- gas-phase reaction Bi(OiPr)3 + NH3 → Bi(NH2)(OiPr)2 + iPrOH: transition-state theory on PBE0-D3(BJ) (remark: not checked against measurements; the saddle lies below the separated products; the barrier from the reactants' complex may be much higher) log10 of the rate per molecule in s⁻¹ under 100 Pa of the co-reactant (200 °C) -1.1, log10 of the rate per molecule in s⁻¹ under 100 Pa of the co-reactant (300 °C) -0.5, log10 of the rate per molecule in s⁻¹ under 100 Pa of the co-reactant (400 °C) 0.1
- the gas-phase reaction Sn(iPr)(NMe2)3 + H2O → Sn(NMe2)3(OH) + C3H8: transition-state theory on CCSD(T)//PBE0-D3(BJ) (remark: not checked against measurements; the barrier from the reactants' complex may be much higher) log10 of the rate per molecule in s⁻¹ under 100 Pa of the co-reactant (200 °C) -14.1, log10 of the rate per molecule in s⁻¹ under 100 Pa of the co-reactant (300 °C) -11.2, log10 of the rate per molecule in s⁻¹ under 100 Pa of the co-reactant (400 °C) -9.1
- gas-phase reaction GaEt3 + HF → GaEt2F + C2H6: transition-state theory on ωB97M(2)//PBE0-D3(BJ) (remark: not checked against measurements; the barrier from the reactants' complex may be much higher) log10 of the rate per molecule in s⁻¹ under 100 Pa of the co-reactant (200 °C) 1.1, log10 of the rate per molecule in s⁻¹ under 100 Pa of the co-reactant (300 °C) 1.4, log10 of the rate per molecule in s⁻¹ under 100 Pa of the co-reactant (400 °C) 1.7
- the gas-phase reaction TaH5 + H2O → TaH4(OH) + H2: transition-state theory on r²SCAN-D4//PBE0-D3(BJ) (remark: not checked against measurements; the reactants first form a complex; the barrier from the reactants' complex may be much higher; at the collision or kT/h limit) log10 of the rate per molecule in s⁻¹ under 100 Pa of the co-reactant (200 °C) 7.0, log10 of the rate per molecule in s⁻¹ under 100 Pa of the co-reactant (300 °C) 6.9, log10 of the rate per molecule in s⁻¹ under 100 Pa of the co-reactant (400 °C) 6.9
- gas-phase reaction VCp2 + HF → VCpF + CpH: transition-state theory on PBE0-D3(BJ) (remark: not checked against measurements; the saddle lies below the separated products; the barrier from the reactants' complex may be much higher) log10 of the rate per molecule in s⁻¹ under 100 Pa of the co-reactant (200 °C) -2.3, log10 of the rate per molecule in s⁻¹ under 100 Pa of the co-reactant (300 °C) -1.1, log10 of the rate per molecule in s⁻¹ under 100 Pa of the co-reactant (400 °C) -0.3
- gas-phase reaction Zr(OMe)4 + NH3 → Zr(NH2)(OMe)3 + MeOH: transition-state theory on PBE0-D3(BJ) (remark: not checked against measurements; the saddle lies below the separated products; the barrier from the reactants' complex may be much higher) log10 of the rate per molecule in s⁻¹ under 100 Pa of the co-reactant (200 °C) -1.0, log10 of the rate per molecule in s⁻¹ under 100 Pa of the co-reactant (300 °C) -0.2, log10 of the rate per molecule in s⁻¹ under 100 Pa of the co-reactant (400 °C) 0.4
- gas-phase reaction Rh(tfac)3 + H2 → RhH(tfac)2 + Htfac, tfac: trifluoroacetylacetonato: transition-state theory on ωB97M(2)//PBE0-D3(BJ) (remark: not checked against measurements; oxidative addition wasn't searched) log10 of the rate per molecule in s⁻¹ under 100 Pa of the co-reactant (200 °C) -13.1, log10 of the rate per molecule in s⁻¹ under 100 Pa of the co-reactant (300 °C) -10.0, log10 of the rate per molecule in s⁻¹ under 100 Pa of the co-reactant (400 °C) -7.8
- the gas-phase reaction LaCp3 + NH3 → LaCp2(NH2) + CpH: transition-state theory on CCSD(T)//PBE0-D3(BJ) (remark: not checked against measurements; the saddle lies below the separated products; the barrier from the reactants' complex may be much higher) log10 of the rate per molecule in s⁻¹ under 100 Pa of the co-reactant (200 °C) -7.1, log10 of the rate per molecule in s⁻¹ under 100 Pa of the co-reactant (300 °C) -5.3, log10 of the rate per molecule in s⁻¹ under 100 Pa of the co-reactant (400 °C) -4.0
- the gas-phase reaction AlBr3 + HF → AlFBr2 + HBr: transition-state theory on ωB97M-V//PBE0-D3(BJ) (remark: not checked against measurements; the saddle lies below the separated products; the reactants first form a complex; the barrier from the reactants' complex may be much higher) log10 of the rate per molecule in s⁻¹ under 100 Pa of the co-reactant (200 °C) 6.8, log10 of the rate per molecule in s⁻¹ under 100 Pa of the co-reactant (300 °C) 6.2, log10 of the rate per molecule in s⁻¹ under 100 Pa of the co-reactant (400 °C) 5.7
- gas-phase reaction SnMe(NMe2)3 + NH3 → Sn(NH2)(NMe2)3 + CH4: transition-state theory on PBE0-D3(BJ) (remark: not checked against measurements; the barrier from the reactants' complex may be much higher) log10 of the rate per molecule in s⁻¹ under 100 Pa of the co-reactant (200 °C) -14.9, log10 of the rate per molecule in s⁻¹ under 100 Pa of the co-reactant (300 °C) -11.9, log10 of the rate per molecule in s⁻¹ under 100 Pa of the co-reactant (400 °C) -9.7
- the gas-phase reaction AlI3 + H2S → AlI2(SH) + HI: transition-state theory on ωB97M(2)//PBE0-D3(BJ) (remark: not checked against measurements; the saddle lies below the separated products; the barrier from the reactants' complex may be much higher) log10 of the rate per molecule in s⁻¹ under 100 Pa of the co-reactant (200 °C) 0.3, log10 of the rate per molecule in s⁻¹ under 100 Pa of the co-reactant (300 °C) 0.8, log10 of the rate per molecule in s⁻¹ under 100 Pa of the co-reactant (400 °C) 1.2
- gas-phase reaction SiH2(NEt2)2 + H2O → SiH2(NEt2)(OH) + HNEt2: transition-state theory on ωB97M(2)//PBE0-D3(BJ) (remark: not checked against measurements; the barrier from the reactants' complex may be much higher) log10 of the rate per molecule in s⁻¹ under 100 Pa of the co-reactant (200 °C) -6.0, log10 of the rate per molecule in s⁻¹ under 100 Pa of the co-reactant (300 °C) -4.7, log10 of the rate per molecule in s⁻¹ under 100 Pa of the co-reactant (400 °C) -3.7
- gas-phase reaction Mo(NtBu)2(StBu)2 + H2 → Mo(NtBu)2H(StBu) + tBuSH: transition-state theory on ωB97M(2)//PBE0-D3(BJ) (remark: not checked against measurements) log10 of the rate per molecule in s⁻¹ under 100 Pa of the co-reactant (200 °C) -10.8, log10 of the rate per molecule in s⁻¹ under 100 Pa of the co-reactant (300 °C) -8.2, log10 of the rate per molecule in s⁻¹ under 100 Pa of the co-reactant (400 °C) -6.4
- gas-phase reaction Co(acac)3 + HF → CoF(acac)2 + Hacac, acac: acetylacetonato: transition-state theory on ωB97M(2)//PBE0-D3(BJ) (remark: not checked against measurements; the saddle lies below the separated products; the functionals disagree widely; far from the other functionals; a ground state's spin is unsure; the products need a change of spin; the barrier from the reactants' complex may be much higher) log10 of the rate per molecule in s⁻¹ under 100 Pa of the co-reactant (200 °C) -9.2, log10 of the rate per molecule in s⁻¹ under 100 Pa of the co-reactant (300 °C) -6.9, log10 of the rate per molecule in s⁻¹ under 100 Pa of the co-reactant (400 °C) -5.3
- gas-phase reaction Al(OiPr)3 + H2O → Al(OH)(OiPr)2 + iPrOH: transition-state theory on ωB97M-V//PBE0-D3(BJ) (remark: not checked against measurements; the saddle lies below the separated products; the reactants first form a complex; the barrier from the reactants' complex may be much higher; at the collision or kT/h limit) log10 of the rate per molecule in s⁻¹ under 100 Pa of the co-reactant (400 °C) 6.9
- gas-phase reaction Ru(acac)3 + NH3 → Ru(NH2)(acac)2 + Hacac, acac: acetylacetonato: transition-state theory on ωB97M-V//PBE0-D3(BJ) (remark: not checked against measurements; the saddle lies below the separated products; a lower saddle may have been missed; the barrier from the reactants' complex may be much higher) log10 of the rate per molecule in s⁻¹ under 100 Pa of the co-reactant (200 °C) -9.2, log10 of the rate per molecule in s⁻¹ under 100 Pa of the co-reactant (300 °C) -7.2, log10 of the rate per molecule in s⁻¹ under 100 Pa of the co-reactant (400 °C) -5.7
- gas-phase reaction Te(SiMe3)2 + H2O → Te(SiMe3)(OH) + SiHMe3: transition-state theory on CCSD(T)//PBE0-D3(BJ) (remark: not checked against measurements; the barrier from the reactants' complex may be much higher) log10 of the rate per molecule in s⁻¹ under 100 Pa of the co-reactant (200 °C) -31.6, log10 of the rate per molecule in s⁻¹ under 100 Pa of the co-reactant (300 °C) -25.6, log10 of the rate per molecule in s⁻¹ under 100 Pa of the co-reactant (400 °C) -21.3
- gas-phase reaction SiMe3(NC4H8) + H2O → SiMe2(NC4H8)(OH) + CH4, NC4H8: pyrrolidino: transition-state theory on PBE0-D3(BJ) (remark: not checked against measurements; the barrier from the reactants' complex may be much higher) log10 of the rate per molecule in s⁻¹ under 100 Pa of the co-reactant (200 °C) -17.9, log10 of the rate per molecule in s⁻¹ under 100 Pa of the co-reactant (300 °C) -14.4, log10 of the rate per molecule in s⁻¹ under 100 Pa of the co-reactant (400 °C) -12.0
- gas-phase reaction Ti(OiPr)4 + HF → TiF(OiPr)3 + iPrOH: transition-state theory on ωB97M(2)//PBE0-D3(BJ) (remark: not checked against measurements; the reactants first form a complex; the barrier from the reactants' complex may be much higher) log10 of the rate per molecule in s⁻¹ under 100 Pa of the co-reactant (200 °C) 4.7, log10 of the rate per molecule in s⁻¹ under 100 Pa of the co-reactant (300 °C) 4.3, log10 of the rate per molecule in s⁻¹ under 100 Pa of the co-reactant (400 °C) 4.0
- the gas-phase reaction Te(SiMe3)2 + NH3 → Te(SiMe3)(NH2) + SiHMe3: transition-state theory on PBE0-D3(BJ) (remark: not checked against measurements; the barrier from the reactants' complex may be much higher) log10 of the rate per molecule in s⁻¹ under 100 Pa of the co-reactant (200 °C) -29.4, log10 of the rate per molecule in s⁻¹ under 100 Pa of the co-reactant (300 °C) -23.7, log10 of the rate per molecule in s⁻¹ under 100 Pa of the co-reactant (400 °C) -19.7
- gas-phase reaction InH3 + H2O → InH2(OH) + H2: transition-state theory on r²SCAN-D4//PBE0-D3(BJ) (remark: not checked against measurements; the barrier from the reactants' complex may be much higher) log10 of the rate per molecule in s⁻¹ under 100 Pa of the co-reactant (200 °C) 0.4, log10 of the rate per molecule in s⁻¹ under 100 Pa of the co-reactant (300 °C) 1.0, log10 of the rate per molecule in s⁻¹ under 100 Pa of the co-reactant (400 °C) 1.4
- the gas-phase reaction TiI4 + H2O → TiI3(OH) + HI: transition-state theory on ωB97M-V//PBE0-D3(BJ) (remark: not checked against measurements; the barrier from the reactants' complex may be much higher) log10 of the rate per molecule in s⁻¹ under 100 Pa of the co-reactant (200 °C) -1.1, log10 of the rate per molecule in s⁻¹ under 100 Pa of the co-reactant (300 °C) -0.3, log10 of the rate per molecule in s⁻¹ under 100 Pa of the co-reactant (400 °C) 0.4
- the gas-phase reaction InEt3 + HF → InEt2F + C2H6: transition-state theory on ωB97M(2)//PBE0-D3(BJ) (remark: not checked against measurements; the reactants first form a complex; the barrier from the reactants' complex may be much higher) log10 of the rate per molecule in s⁻¹ under 100 Pa of the co-reactant (200 °C) 2.4, log10 of the rate per molecule in s⁻¹ under 100 Pa of the co-reactant (300 °C) 2.4, log10 of the rate per molecule in s⁻¹ under 100 Pa of the co-reactant (400 °C) 2.5
- the gas-phase reaction Co(EtCp)2 + NH3 → Co(EtCp)(NH2) + EtCpH: transition-state theory on PBE0-D3(BJ) (remark: not checked against measurements; a ground state's spin is unsure; the products need a change of spin; the barrier from the reactants' complex may be much higher) log10 of the rate per molecule in s⁻¹ under 100 Pa of the co-reactant (200 °C) -11.4, log10 of the rate per molecule in s⁻¹ under 100 Pa of the co-reactant (300 °C) -9.0, log10 of the rate per molecule in s⁻¹ under 100 Pa of the co-reactant (400 °C) -7.4